Within r²SCAN, C replacing O near the interface of an amorphous HfO2 layer on amorphous InGaZn4O7 (6.2 Å from interface 1 on the amorphous InGaZn4O7 side) (remark: one site in one model; one charge is only metastable; includes a wider rearrangement of the stack; an unsure charge correction; the same calculation in HSE06 missed its lab check) is found to have a thermodynamic transition level ε(+6/+5) relative to the valence band maximum of amorphous InGaZn4O7 of 3.82 eV.

N replacing O near the interface of an amorphous Al2O3 layer on amorphous InGaZn4O7 (2.3 Å deep in the a-Al2O3 layer measured from interface 1, bonded to 4 Al) was studied in r²SCAN (remark: one site in one model; a metastable level in HSE06; the glass itself may hold the carrier; includes a wider rearrangement of the stack; not converged with the cell's size; the same calculation in HSE06 missed its lab check), where its thermodynamic transition level ε(+4/+3) relative to the valence band maximum of amorphous InGaZn4O7 equals 0.98 eV.